clean cobalt (0001) surface, reaction Ti(NMe2)4 → Ti(NMe2)3* + NMe2* (Ti(NMe2)4 = tetrakis(dimethylamido)titanium), surface cell area 0.84 nm²; r²SCAN+rVV10 (remark: this method missed its lab check on barriers; crowded by its periodic images; the saddle may be that of another motion); surface reaction barrier starting from the adsorbed state: 0.55 eV; ΔE‡ relative to the separated reactants: -1.70 eV
Be-doped antipolar orthorhombic Pbca Hf0.5Zr0.5O2 with 3.12% Be on the cation sites and 1.56% charge-compensating O vacancies on the O sites, fully relaxed Zr16Hf15BeO63 supercell, one special quasi-random structure; r2SCAN meta-GGA (remark: not checked against measurements); shortest lattice parameter of the pseudocubic cell: 5.015 Å; middle pseudocubic lattice parameter: 5.093 Å; longest cell edge in the pseudocubic setting: 5.258 Å
magnesium and zirconium co-doped zinc blende AlN, 16.7 at.% Mg and 16.7 at.% Zr on the cation sublattice, fully relaxed Al32Mg8Zr8N48 supercell, one special quasi-random structure; r2SCAN meta-GGA (remark: not checked against measurements); total energy relative to the wurtzite structure: 62.4 meV per formula unit
diffusion of subsurface O toward the Si-terminated IrSi(011) surface, axes b < a < c, 1.3 O atoms/nm², from its most stable site 2.15 to 4.3 Å deep to that up to 2.15 Å deep; rev-vdW-DF2 + harmonic transition-state theory (remark: not checked against measurements; a whole plane shifted sideways, so it may depend on the slab's size); base-10 logarithm of the rate constant in s⁻¹ at 200 °C: 7.4; base-10 logarithm of the rate constant in s⁻¹ at 300 °C: 8.4; base-10 logarithm of the rate constant in s⁻¹ at 400 °C: 9.0